DD-RSH-CAM predicts that the Al_C defect in 4H-SiC (lattice site of multiplicity 2 and Wyckoff letter b, bonded to 4 Si, bond lengths averaging 1.88 Å) (remark: this charge state isn't settled) has a d_NN(Al–Si) at q = +2 of 2.28 Å, a displacement of Al from the lattice site in charge state +2 of 0.01 Å, a d_NN(Al–Si) at q = +1 of 2.20 Å, a displacement of Al from the lattice site in charge state +1 of 0.06 Å, a d_NN(Al–Si) at q = -1 of 2.18 Å and a displacement of Al from the lattice site in charge state -1 of 0.01 Å.
DFT-HSE06 predicts that the Al_i defect in Si has a d_NN(Al–Si) at q = +2 of 2.47 Å.